| Formula | Space group | Functional | Result | experiment |
|---|---|---|---|---|
| Lu2Mo3O12 | C2/c | DFT (r2SCAN) | density 6.29 g/cm³; energy above competing phases 8 meV/atom; cohesive energy 6.20 eV/atom | - |
| Ga3O3N | R-3m | DFT (r2SCAN) | density 6.25 g/cm³; energy above competing phases 46 meV/atom; cohesive energy 4.71 eV/atom | - |
| La3Cu3Sn2Se2 | I213 | DFT (r2SCAN) | density 7.21 g/cm³; energy above competing phases 216 meV/atom; cohesive energy 4.43 eV/atom | - |
| CaPbZnWO6 | Pc | r2SCAN+rVV10 | density 8.11 g/cm³; cohesive energy 5.53 eV/atom | - |
| NbV3O10 | P-4m2 | r2SCAN+rVV10 | density 3.75 g/cm³; energy above competing phases 98 meV/atom; cohesive energy 6.10 eV/atom | - |
| ZrSe2 | P-3c1 | optB86b-vdW | density 5.22 g/cm³; energy above competing phases 18 meV/atom | ZrSe2 (P-3m1): density 5.47 g/cm³ |
| Ag2MnCrSe4 | R3m | r2SCAN+rVV10 | density 6.28 g/cm³; energy above competing phases 37 meV/atom; cohesive energy 3.57 eV/atom; states at Fermi level 0.31 per eV per atom | - |
| Sc17RuMo2SbO36 | P1 | DFT (r2SCAN) | density 4.54 g/cm³; energy above competing phases 28 meV/atom; cohesive energy 6.67 eV/atom | - |